Calculated properties

Ge(111)/Y3Ge5(0001) heterointerface with Si atoms occupying Ge sites, 1.2×10¹⁴ atoms/cm²
functional: r²SCAN
remark: an idealized interface; this method failed its lab check
site energy when replacing germanium in the interior of Y3Ge5, with the main interface site taken as zero: 0.02 eV